First-principles data

formula	system	theory	remark	result
acetylacetone (enol) adsorbed on β-Si3N4(0001) with 6.0 F and 6.0 NH per nm²	molecular adsorbate, areal density 0.67 nm⁻²	r2SCAN+rVV10	-	deformation energy of the substrate 0.03 eV; deformation energy of the adsorbate 0.03 eV; E_int between the deformed adsorbate and surface -0.68 eV; nonlocal vdW term of the adsorption energy -0.33 eV
octafluorocyclobutane adsorbed on bare Cu(111)	coverage 1.14 per nm², intact	r2SCAN+rVV10	-	deformation energy of the substrate 0.00 eV; deformation energy of the adsorbate 0.01 eV; E_int between the deformed adsorbate and surface -0.39 eV; nonlocal vdW term of the adsorption energy -0.32 eV
SiHCl3 adsorbed on low-cristobalite SiO2(101) with a surface Si–CH3 density of 4.9 nm⁻²	molecular adsorbate, areal density 0.61 nm⁻²	r2SCAN+rVV10	-	deformation energy of the substrate 0.02 eV; deformation energy of the adsorbate 0.00 eV; E_int between the deformed adsorbate and surface -0.34 eV; nonlocal vdW term of the adsorption energy -0.23 eV; ΔZPE of adsorption 0.01 eV; highest normal-mode wavenumber of the adsorbate in the harmonic approximation 2340 cm-1
HCHO on clean α-Al2O3(0001)	molecular adsorbate, areal density 0.73 nm⁻²	r2SCAN+rVV10	-	deformation energy of the substrate 1.17 eV; deformation energy of the adsorbate 1.36 eV; E_int between the deformed adsorbate and surface -4.25 eV; nonlocal vdW term of the adsorption energy -0.18 eV; ΔZPE of adsorption 0.18 eV; highest normal-mode wavenumber of the adsorbate in the harmonic approximation 3099 cm-1
ZrCl4* on rutile TiO2(110) fluorinated with 5.2 on-top and 5.2 bridging F per nm²	molecular adsorbate, areal density 0.87 nm⁻²	r2SCAN+rVV10	the surface is metastable, as it has a lower form	deformation energy of the substrate 1.98 eV; deformation energy of the adsorbate 1.47 eV; E_int between the deformed adsorbate and surface -4.16 eV; nonlocal vdW term of the adsorption energy -0.47 eV; ΔZPE of adsorption 0.03 eV; highest normal-mode wavenumber of the adsorbate in the harmonic approximation 397 cm-1
Ti(OiPr)4 adsorbed on fluorinated β-Ga2O3(010), with 2.9 terminal F and 8.7 bridging F per nm²	molecular adsorbate, areal density 0.49 nm⁻²	r2SCAN+rVV10	the surface is metastable, as it has a lower form	deformation energy of the substrate 1.57 eV; deformation energy of the adsorbate 1.37 eV; E_int between the deformed adsorbate and surface -6.42 eV; nonlocal vdW term of the adsorption energy -1.04 eV
BuPO3H2 adsorbed on Si(100)-(2×1), with one OH and one H on each dimer, and every OH on the same side of the row	molecular adsorbate, areal density 0.42 nm⁻²	r2SCAN+rVV10	-	deformation energy of the substrate 0.25 eV; deformation energy of the adsorbate 0.16 eV; E_int between the deformed adsorbate and surface -1.60 eV; nonlocal vdW term of the adsorption energy -0.38 eV
MeNH2 adsorbed on bare W(110)	molecular adsorbate, areal density 0.88 nm⁻²	r2SCAN+rVV10	-	deformation energy of the substrate 0.14 eV; deformation energy of the adsorbate 0.02 eV; E_int between the deformed adsorbate and surface -1.70 eV; nonlocal vdW term of the adsorption energy -0.27 eV
octafluorocyclobutane adsorbed on bare Ti(0001)	molecular adsorbate, areal density 0.84 nm⁻²	r2SCAN+rVV10	the slab's magnetism is unchecked; the slab's magnetism is probably much exaggerated; at best metastable, as a reacted form is lower in r2SCAN+rVV10	deformation energy of the substrate 0.00 eV; deformation energy of the adsorbate 0.00 eV; E_int between the deformed adsorbate and surface -0.31 eV; nonlocal vdW term of the adsorption energy -0.26 eV
CH2 on H-covered Ru(0001) (θ_H = 1 ML, fcc hollows)	molecular adsorbate, areal density 0.99 nm⁻²	r2SCAN+rVV10	a bond of the surface opens	deformation energy of the substrate 1.81 eV; deformation energy of the adsorbate 0.34 eV; E_int between the deformed adsorbate and surface -6.03 eV; nonlocal vdW term of the adsorption energy -0.18 eV; ΔZPE of adsorption 0.22 eV; highest normal-mode wavenumber of the adsorbate in the harmonic approximation 2959 cm-1
CoCp2 adsorbed on fluorinated monoclinic HfO2(-111), with 18.3 F per nm²	coverage 0.76 per nm², intact	r2SCAN+rVV10	the surface is metastable, as it has a lower form; a bond of the surface opens	deformation energy of the substrate 2.12 eV; deformation energy of the adsorbate 0.28 eV; E_int between the deformed adsorbate and surface -3.36 eV; nonlocal vdW term of the adsorption energy -0.46 eV
3-hexyne adsorbed on bare α-MoO3(010)	molecular adsorbate, areal density 0.77 nm⁻²	r2SCAN+rVV10	electrons probably enter the slab's conduction band, so it's sensitive to the cell and method; a bond of the surface opens	deformation energy of the substrate 5.13 eV; deformation energy of the adsorbate 3.59 eV; E_int between the deformed adsorbate and surface -10.04 eV; nonlocal vdW term of the adsorption energy -0.50 eV
CH3COOH on the clean Ta(110) surface	molecular adsorbate, areal density 0.81 nm⁻²	r2SCAN+rVV10	at best metastable, as a reacted form is lower in r2SCAN+rVV10	deformation energy of the substrate 0.22 eV; deformation energy of the adsorbate 3.83 eV; E_int between the deformed adsorbate and surface -6.82 eV; nonlocal vdW term of the adsorption energy -0.42 eV
SiH2(NHtBu)2 adsorbed on Ge(100)-(2×1), with one Cl on each dimer atom	molecular adsorbate, areal density 0.39 nm⁻²	r2SCAN+rVV10	-	deformation energy of the substrate 0.00 eV; deformation energy of the adsorbate 0.01 eV; E_int between the deformed adsorbate and surface -0.50 eV; nonlocal vdW term of the adsorption energy -0.37 eV
acetylacetone (enol) adsorbed on bare TiN(111), ending in Ti	coverage 1.08 per nm², intact	r2SCAN+rVV10	may include a change of the slab's magnetic state; the slab's magnetism is unchecked; the slab's magnetism is probably much exaggerated; at best metastable, as a reacted form is lower in r2SCAN+rVV10	deformation energy of the substrate 0.29 eV; deformation energy of the adsorbate 5.97 eV; E_int between the deformed adsorbate and surface -10.62 eV; nonlocal vdW term of the adsorption energy -0.66 eV
ZnEt2 adsorbed on AlN(0001), with NH2 on three in four of the top Al atoms and NH3 on the rest	molecular adsorbate, areal density 1.00 nm⁻²	r2SCAN+rVV10	the slab has an unscreened polarization field	deformation energy of the substrate 0.03 eV; deformation energy of the adsorbate 0.05 eV; E_int between the deformed adsorbate and surface -0.66 eV; nonlocal vdW term of the adsorption energy -0.36 eV
HCl adsorbed on bare Nb(110)	coverage 0.81 per nm², intact	r2SCAN+rVV10	at best metastable, as a reacted form is lower in r2SCAN+rVV10	deformation energy of the substrate 0.07 eV; deformation energy of the adsorbate 0.00 eV; E_int between the deformed adsorbate and surface -0.43 eV; nonlocal vdW term of the adsorption energy -0.15 eV; ΔZPE of adsorption 0.02 eV; highest normal-mode wavenumber of the adsorbate in the harmonic approximation 2748 cm-1
octafluorocyclobutane adsorbed on a free sheet of graphene	coverage 0.77 per nm², intact	r2SCAN+rVV10	-	deformation energy of the substrate 0.00 eV; deformation energy of the adsorbate 0.01 eV; E_int between the deformed adsorbate and surface -0.36 eV; nonlocal vdW term of the adsorption energy -0.26 eV
AlMe2(OiPr) adsorbed on bare bixbyite In2O3(111)	molecular adsorbate, areal density 0.56 nm⁻²	r2SCAN+rVV10	at best metastable, as a reacted form is lower in r2SCAN+rVV10	deformation energy of the substrate 0.36 eV; deformation energy of the adsorbate 1.01 eV; E_int between the deformed adsorbate and surface -4.64 eV; nonlocal vdW term of the adsorption energy -0.55 eV
Ta(NMe2)5 adsorbed on a free monolayer of MoS2	coverage 0.72 per nm², intact	r2SCAN+rVV10	-	deformation energy of the substrate 0.00 eV; deformation energy of the adsorbate 0.05 eV; E_int between the deformed adsorbate and surface -0.84 eV; nonlocal vdW term of the adsorption energy -0.68 eV
ZrCl4 adsorbed on bare GaN(10-10)	coverage 1.01 per nm², intact	r2SCAN+rVV10	-	deformation energy of the substrate 2.12 eV; deformation energy of the adsorbate 4.54 eV; E_int between the deformed adsorbate and surface -10.84 eV; nonlocal vdW term of the adsorption energy -0.68 eV; ΔZPE of adsorption 0.04 eV; highest normal-mode wavenumber of the adsorbate in the harmonic approximation 325 cm-1
AsH3/Si0.5Ge0.5(100) with OH bonded to the dimer Si and H bonded to the dimer Ge, alternating from side to side along the row	molecular adsorbate, areal density 0.82 nm⁻²	r2SCAN+rVV10	one random arrangement of the alloy	deformation energy of the substrate 0.02 eV; deformation energy of the adsorbate 0.00 eV; E_int between the deformed adsorbate and surface -0.29 eV; nonlocal vdW term of the adsorption energy -0.15 eV; ΔZPE of adsorption 0.04 eV; highest normal-mode wavenumber of the adsorbate in the harmonic approximation 2189 cm-1
RuCpEt(CO)2 adsorbed on hydroxylated monoclinic ZrO2(-111), with 4.5 bridging OH per nm²	molecular adsorbate, areal density 0.75 nm⁻²	r2SCAN+rVV10	-	deformation energy of the substrate 0.11 eV; deformation energy of the adsorbate 0.04 eV; E_int between the deformed adsorbate and surface -1.15 eV; nonlocal vdW term of the adsorption energy -0.58 eV
AlCl3 on bare h-La2O3(0001)	molecular adsorbate, areal density 0.83 nm⁻²	r2SCAN+rVV10	-	deformation energy of the substrate 0.51 eV; deformation energy of the adsorbate 0.65 eV; E_int between the deformed adsorbate and surface -4.75 eV; nonlocal vdW term of the adsorption energy -0.38 eV; ΔZPE of adsorption 0.04 eV; highest normal-mode wavenumber of the adsorbate in the harmonic approximation 757 cm-1
NMe3 adsorbed on 4H-SiC(0001), with one OH on each top Si atom	coverage 1.02 per nm², intact	r2SCAN+rVV10	an idealized termination	deformation energy of the substrate 0.26 eV; deformation energy of the adsorbate 0.01 eV; E_int between the deformed adsorbate and surface -0.87 eV; nonlocal vdW term of the adsorption energy -0.29 eV
EtNH2 adsorbed on bare Mo(110)	molecular adsorbate, areal density 0.89 nm⁻²	r2SCAN+rVV10	-	deformation energy of the substrate 0.10 eV; deformation energy of the adsorbate 0.02 eV; E_int between the deformed adsorbate and surface -1.58 eV; nonlocal vdW term of the adsorption energy -0.30 eV
Mo(CO)6 adsorbed on single-layer WSe2 without a substrate	molecular adsorbate, areal density 0.66 nm⁻²	r2SCAN+rVV10	-	deformation energy of the substrate 0.00 eV; deformation energy of the adsorbate 0.00 eV; E_int between the deformed adsorbate and surface -0.37 eV; nonlocal vdW term of the adsorption energy -0.32 eV
AlMe2(OiPr) adsorbed on bare cubic TaN(100), distorted	molecular adsorbate, areal density 0.65 nm⁻²	r2SCAN+rVV10	the thin slab distorts; the surface is metastable, as it has a lower form	deformation energy of the substrate 0.46 eV; deformation energy of the adsorbate 1.11 eV; E_int between the deformed adsorbate and surface -4.97 eV; nonlocal vdW term of the adsorption energy -0.66 eV